P-6m2 MoP(10-10)/F-43m InAs(110) interface | r²SCAN+rVV10 | minimum interfacial distance: 2.36 Å | interface dipole: 0.92 eV